Computed values

When Cl substituting for O (site 1 of 2) in Mn2FeMoO6 [R3] (1 in 24) is calculated with r²SCAN (remark: doubtful), the density of electronic states g(E) within roughly 0.4 eV on either side of the Fermi level is 0.262 states/eV per atom, the spin polarization P close to the Fermi level is -67.90 % and the maximum local spin moment is 4.154 μ_B. We ran HSE12 on neutral antisite Ti on the Si sublattice (Ti_Si) (site 2 of 2) in Ti2Si2MoC5 [R3m] (40-atom cell) and found that its density of electronic states g(E) within roughly 0.4 eV on either side of the Fermi level is 0.161 states/eV per atom. We ran rev-vdW-DF2 on MnNiS4 [C2/m] and found that its density of electronic states g(E) within roughly 0.4 eV on either side of the Fermi level is 0.462 states/eV per atom, its spin polarization P close to the Fermi level is -23.06 % and its maximum local spin moment is 2.506 μ_B. We ran r²SCAN+SOC on a neutral Hf self-interstitial (Hf_i) in HfPtGa6 [R-3m] (32-atom cell) and found that its density of electronic states g(E) within roughly 0.4 eV on either side of the Fermi level is 0.319 states/eV per atom. We ran HSE on a substitutional Cd impurity at the Tl site (Cd_Tl) (8-fold site) in shandite-type Pd3Tl2S2 (1 in 8) and found that its density of electronic states g(E) within roughly 0.4 eV on either side of the Fermi level is 0.362 states/eV per atom. We ran LAK on Ta [Im-3m] and found that its density of electronic states g(E) within roughly 0.4 eV on either side of the Fermi level is 1.283 states/eV per atom. We ran HSE on a neutral W-on-Ta antisite in Ta2W3C5 [P-6m2] (40-atom cell) and found that its density of electronic states g(E) within roughly 0.4 eV on either side of the Fermi level is 0.311 states/eV per atom. When Y2Ru3RhSi4 [P-4m2] is calculated with optPBE-vdW, the density of electronic states g(E) within roughly 0.4 eV on either side of the Fermi level is 0.440 states/eV per atom. When Hf2CN [R3m] is calculated with optB86b-vdW, the density of electronic states g(E) within roughly 0.4 eV on either side of the Fermi level is 0.331 states/eV per atom. When Li substituting for Ga in ZrTiZnGa [I-4m2] (20% Li) is calculated with GGA-PBEsol, the density of electronic states g(E) within roughly 0.4 eV on either side of the Fermi level is 0.801 states/eV per atom. We ran HISS on BaMo3Se3 [P6_3/m] and found that its density of electronic states g(E) within roughly 0.4 eV on either side of the Fermi level is 0.227 states/eV per atom. We ran LAK on a substitutional P impurity at the C site (P_C) (site 1 of 2) in Ti4C3Sb [P6_3/mmc] (16.7% P) and found that its density of electronic states g(E) within roughly 0.4 eV on either side of the Fermi level is 0.414 states/eV per atom. When ordered Mg3Ga0.5Al0.5 [P4/mmm] is calculated with SCAN+rVV10, the density of electronic states g(E) within roughly 0.4 eV on either side of the Fermi level is 0.399 states/eV per atom. When neutral antisite Ag on the Mg sublattice (Ag_Mg) in SrMgAgZn [R3m] (32-atom cell) is calculated with r²SCAN, the density of electronic states g(E) within roughly 0.4 eV on either side of the Fermi level is 0.520 states/eV per atom. When a neutral Ga vacancy in Sc3Ga [Pm-3m] (32-atom cell) is calculated with GGA-PBEsol, the density of electronic states g(E) within roughly 0.4 eV on either side of the Fermi level is 1.452 states/eV per atom. We ran rev-vdW-DF2 on the neutral Pd vacancy (V_Pd) in CaPdIn5 [P4/mmm] (28-atom cell) and found that its density of electronic states g(E) within roughly 0.4 eV on either side of the Fermi level is 0.393 states/eV per atom. We ran r²SCAN on a substitutional Ta impurity at the Zr site (Ta_Zr) (site 2 of 3) in ordered Hf0.5Zr0.5C [P3m1] (1 in 9) and found that its density of electronic states g(E) within roughly 0.4 eV on either side of the Fermi level is 0.136 states/eV per atom. When BaMgAg [Pnma] is calculated with HSE12s, the density of electronic states g(E) within roughly 0.4 eV on either side of the Fermi level is 0.612 states/eV per atom. We ran rMS-RPBEl on neutral antisite Bi on the Ti sublattice (Bi_Ti) in CuTi2Bi3 [P-4m2] (24-atom cell) and found that its density of electronic states g(E) within roughly 0.4 eV on either side of the Fermi level is 0.662 states/eV per atom. We ran MS0 on CaIrO3 [P6_322] and found that its density of electronic states g(E) within roughly 0.4 eV on either side of the Fermi level is 0.450 states/eV per atom. When the neutral Pd vacancy (V_Pd) (site 1 of 3) in Pd5Al6 [C2/m] (33-atom cell) is calculated with GGA-PBEsol, the density of electronic states g(E) within roughly 0.4 eV on either side of the Fermi level is 0.301 states/eV per atom. We ran r²SCAN+SOC on the neutral Pt vacancy (V_Pt) (site 2 of 3) in Pt3B [P222_1] (32-atom cell) and found that its density of electronic states g(E) within roughly 0.4 eV on either side of the Fermi level is 0.468 states/eV per atom. We ran MS-B86bl on the neutral Pt vacancy (V_Pt) in PtCu6Zn [P4/mmm] (32-atom cell) and found that its density of electronic states g(E) within roughly 0.4 eV on either side of the Fermi level is 0.323 states/eV per atom. We ran OFR2 on a substitutional Pb impurity at the In site (Pb_In) in Ti3InN [C2/m] (1 in 6) and found that its density of electronic states g(E) within roughly 0.4 eV on either side of the Fermi level is 0.668 states/eV per atom.